We ran DFT (r2SCAN) on Ca2Hg [Pnma] and found that its K_0 is 31 GPa.

We ran HSE06 with r²SCAN's spin-orbit shift on a PtSeTe/HfNBr heterobilayer and found that its computed band gap of HfNBr is 2.97 eV and its computed band gap of PtSeTe is 1.13 eV.

When P21/c SrBiO3(011) on 6H SiC(0001)A, fit 2 is calculated with r²SCAN+rVV10, the separation work is 4.36 J/m^2, the shortest nearest-neighbour distance across the interface is 1.61 Å and the interface dipole Δ is -0.802 eV.

When C (0001) (P63/mmc)/AlInAs2 (100) (P-4m2) [zincblende (110)], fit 2 is calculated with r²SCAN+rVV10 with HSE06 band edges (remark: this method failed a lab check: a barrier's change between two metals on one substrate), the Schottky barrier to the conduction band is 0.551 eV and the Schottky barrier to the valence band is 0.847 eV.